First-principles data

We ran B3LYP-D4/C-PCM with no outer waters on [Sc(C2H5NO2)(OH)(H2O)4]²⁺ dissolved in water (pentagonal bipyramidal, singlet, ligand bound by 2 carboxyl O, protonated at amine N; ligand, in any protonation state: glycinate) and found that its highest harmonic wavenumber is 3840 cm-1.

We ran HSE06 on r2SCAN geometries on an In atom (bonded to 5 O; to 6 O without the defect; 2.83 Å from the defect) at an O vacancy (charge 0; the missing O was bonded to 3 In and 1 Ga; nearest metals Ga at 1.5 Å, In at 1.8 Å, In at 2.3 Å, In at 2.8 Å and In at 3.8 Å) in amorphous In-Ga-Zn oxide (In:Ga:Zn = 4:1:1) (remark: such values missed their lab check, which had only other elements; a learned potential made the glass) and found that its quadrupole coupling C_Q of ¹¹⁵In is 161 MHz.

When substitutional Ti on the Al site at the (111) intrinsic stacking fault in Al (aluminum) in Fm-3m is calculated with r2SCAN (VASP) (remark: this method missed its lab check; the reference site may not be converged), the change in the fault energy per 1% of sites (estimated for a dilute random solution) is -7.3 mJ/m².

When Gd(C) in 3C-silicon carbide (charge +3, Gd relaxed off the site, no free-carrier scattering, 1e20 defects/cm³) is calculated with r2SCAN + T-matrix and Boltzmann transport (remark: this method missed its lab check on dopants that give free carriers; the defect's scattering is probably a little low; may not be converged in the phonon mesh), the reduction of the lattice thermal conductivity at 300 K is 76 % and the added thermal resistivity at 300 K is 6.1 m K/kW.

When the decomposition of SiBr3N(CH3)2* to N(CH3)2* + SiBr3* on the Si-terminated (10-11) facet of hexagonal-phase MoSi2 is calculated with r2SCAN+rVV10//rev-vdW-DF2 (remark: the same calculation in rev-vdW-DF2 missed its lab check; a lower path, on which other bonds change too, may exist), the activation barrier from the adsorbed reactant is 1.53 eV and the energy of the transition state relative to the gas-phase reactant is 0.79 eV.

When the F(O)–N(O) complex in rutile tin dioxide (charge 0, atom: F with 3 Sn at 2.11 to 2.27 Å and 1 N at 2.68 Å, part of the defect) is calculated with r2SCAN, the Bader charge of F (ground state) is -0.80 e.

When an O atom (bonded to 1 In, 1 Ga and 2 Zn; 2.58 Å from the defect) at an O vacancy (charge +2; the missing O was bonded to 2 Ga and 1 Zn; nearest metals Zn at 1.7 Å, Ga at 2.6 Å, Ga at 2.8 Å, Ga at 3.6 Å and Ga at 3.7 Å) in low-density non-crystalline InGaZnO4 (mass density 5.24 g/cm³) is calculated with LAK on r2SCAN geometries (remark: such values missed their lab check; a learned potential made the glass; includes a lasting rearrangement of the glass), the quadrupole coupling C_Q of ¹⁷O is 2.57 MHz.

We ran r2SCAN on amorphous In-Zn-O (In:Zn = 1:2) containing one interstitial O2 molecule (at a site beside a void where it rests at charge 0 as a triplet O2 molecule, with O bonded to Zn at 2.17 Å, Zn at 2.43 Å, and O bonded to no metal) (remark: a learned potential made the glass; not checked against measurements, and a related check on crystals missed; one site in one model) and found that its transition level below conduction band (0/-1) is 0.62 eV.

When the reaction MoO2Cl2(g) + 2/3 NH3(g) → Mo(s) + 1/3 N2(g) + O2(g) + 2 HCl(g) is calculated with optB88-vdW//rev-vdW-DF2 (remark: this method missed its lab check, putting depositions too far uphill), the electronic reaction energy is 6.13 eV, the reaction free energy with each gas at 1 bar (200 °C) is 4.90 eV, the reaction free energy with each gas at 1 bar (300 °C) is 4.69 eV and the reaction free energy with each gas at 1 bar (400 °C) is 4.48 eV.

We ran r2SCAN ΔSCF on r2SCAN+rVV10 geometries on a surface In atom (bonded to 5 O; 0.9 Å below the surface's top heavy atom; one of 12 alike) of bare bixbyite In2O3(111) (remark: its calibration, in a metal, may not carry over) and found that its core-level In 3d5/2 binding energy (from the vacuum level, calibrated to one measured line) is 449.55 eV.

We ran CCSD(T)//ωB97X-D3(BJ) on the gas-phase ion-pair formation e⁻ + GeMe(OH)2 → Ge(OH)2⁺ + CH3⁻ + e⁻ (remark: not checked against measurements) and found that its thermochemical threshold energy at 0 K is 10.70 eV.

We ran CCSD(T) with measured sublimation enthalpies on the reaction Ru(PF3)5(g) + 15 H2O(g) → Ru(s) + 15/2 O2(g) + 5 PH3(g) + 15 HF(g) and found that its reaction enthalpy at 298 K is 47.28 eV.

We ran PBE0-D3(BJ)//ωB97X-D3(BJ) on the gas-phase dissociative electron attachment e⁻ + SiHClBr → SiHBr⁻ + Cl (remark: not checked against measurements) and found that its thermochemical threshold energy at 0 K is 2.08 eV.

When a vanadium substitutional on Si in beta-silicon nitride (in its lowest form at each charge) is calculated with HSE06 (remark: not checked against measurements), the lowest principal value of the elastic dipole (positive if it expands the crystal) (charge +1, Fermi level at the valence band top) is 4.3 eV, the middle principal value of the elastic dipole (positive if it expands the crystal) (charge +1, Fermi level at the valence band top) is 6.3 eV and the highest principal value of the elastic dipole (positive if it expands the crystal) (charge +1, Fermi level at the valence band top) is 7.2 eV.

When the second transition state in the aqueous cleavage of the Si-O bond of Si(OH)3-OSi(OH)F2 (a cluster model of SiO2) by acid hydrolysis with H3O⁺ (3 further explicit waters, etchant at 1 mol/L, associative path; at this point: H transfer) is calculated with ωB97M-V/SMD//B3LYP-D4, the Si-O Wiberg bond order (bond to the leaving group) is 0.41, the intrinsic atomic orbital charge on the central Si is 1.89 e and the intrinsic atomic orbital charge on the leaving O is -0.92 e.

We ran ωB97M-V//r2SCAN+rVV10 on the reaction Si-H* + aniline → Si-NHPh* + H2 on Si(110) covered by a monolayer of hydrogen (one atom bound to each uppermost Si) (1.25 nm² cell) (remark: not checked against measurements) and found that its reaction energy (from the separated reactants to the adsorbed products) is -0.50 eV, its reaction energy (from the separated reactants to the separated products) is -0.42 eV and its desorption energy of the gaseous product is 0.07 eV.

We ran r2SCAN on As(Cu) in cuprite cuprous oxide (remark: the spin is unsure) and found that its unpaired electrons (charge +1) is 1, its unpaired electrons (charge 0) is 2, its unpaired electrons (charge -1) is 1, its unpaired electrons (charge -2) is 0.0, its local moment on the As atom (charge +1, in its PAW sphere) is 0.21 μB and its local moment on the As atom (charge 0, in its PAW sphere) is 0.41 μB.

When a Zn atom (neighbours O at 1.91, 1.94 and 1.96 Å; nearest metal Zn at 2.82 Å; 1.89 Å from the defect) at an O vacancy (charge +1; the missing O was bonded to 2 In and 2 Zn; nearest metals Zn at 1.8 Å, Zn at 1.9 Å, In at 2.2 Å, In at 2.6 Å and Ga at 3.3 Å) in amorphous In-Ga-Zn oxide (In:Ga:Zn = 2:1:2) is calculated with HSE06 on r2SCAN geometries (remark: not checked against measurements; a learned potential made the glass; it may ionize in a larger cell; the isotropic part lacks core polarization; this form is never the stable one in HSE06), the isotropic ⁶⁷Zn hyperfine coupling is 163 MHz, the principal ⁶⁷Zn hyperfine value (smallest in size) is 153 MHz, the principal ⁶⁷Zn hyperfine value (middle in size) is 157 MHz and the principal ⁶⁷Zn hyperfine value (largest in size) is 178 MHz.

We ran r2SCAN+rVV10//rev-vdW-DF2 on the reaction B2* → 2 B* on Co/Si-terminated CoSi(100) (remark: not checked against measurements; the surface itself rearranges; the slab's lower magnetic state isn't used) and found that its reaction energy (each species adsorbed separately) is 1.77 eV.

We ran r2SCAN+rVV10 on Ni adatom on free-standing O-doped 1H-MoS2 monolayer (one upper-face S replaced by O) (at the transition state for passing through) and found that its deformation energy of the sheet is 3.55 eV.

We ran HSE06 on r2SCAN+rVV10 geometries on a freestanding HfO2 membrane with (001) faces and 2 cation layers, derived from the polar oIII polymorph (Pca2_1) (polar axis c, with 2 H2O taken up on each face and 1 × (H⁺ taken off on the positive face and H⁺ added on the negative face) per 26 Å² cell) (remark: not checked against measurements; sensitive to the arrangement of H) and found that its vacuum level at the polarization's positive face minus that at its negative face is -0.12 eV.

We ran r2SCAN with a full core hole on an O atom (neighbours Ga at 1.86 Å (which has 4 O), Zn at 1.90 Å (4 O), Zn at 1.96 Å (4 O), Zn at 2.09 Å (5 O)) in amorphous mixed oxide of indium, gallium and zinc in the atomic proportions 1:1:4 (defect-free, quenched sample 1, 1 eV broadening, energy scale calibrated to ZnO's measured peak) (remark: such values missed their lab check; a learned potential made the glass) and found that its onset of the O K-edge absorption (where the cross-section reaches 0.25 Mb) is 532.98 eV, its centroid of the O K-edge absorption (over 528 to 548 eV) is 538.85 eV, its peak energy of the O K-edge absorption (1st of 3 peaks) is 536.5 eV, its peak energy of the O K-edge absorption (2nd of 3 peaks) is 538.1 eV and its peak energy of the O K-edge absorption (3rd of 3 peaks) is 543.2 eV.

We ran r2SCAN + defect scattering theory on off-center substitutional Cl at the La site in LaSi2 (lanthanum disilicide) in I4_1/amd (remark: not checked against measurements; another form has nearly the same energy) and found that its residual resistivity in the dilute limit (averaged over directions) is 22.4 μΩ cm per at.%, its residual resistivity in the dilute limit (along a) is 20.9 μΩ cm per at.% and its residual resistivity in the dilute limit (along c) is 25.5 μΩ cm per at.%.

We ran HSE06 on r2SCAN geometries on an O atom (bonded to 1 In, 1 Ga and 1 Zn; to 2 In, 1 Ga and 1 Zn without the defect; 2.73 Å from the defect) at an O vacancy holding one H (charge +1; as H on metal; the missing O was bonded to 2 In and 1 Ga; nearest metals In at 2.1 Å, In at 2.4 Å, Zn at 2.6 Å, Ga at 2.7 Å and Zn at 3.1 Å) in amorphous mixed oxide of indium, gallium and zinc in the atomic proportions 2:1:1 (remark: such values missed their lab check; a learned potential made the glass) and found that its quadrupole coupling C_Q of ¹⁷O is -3.93 MHz.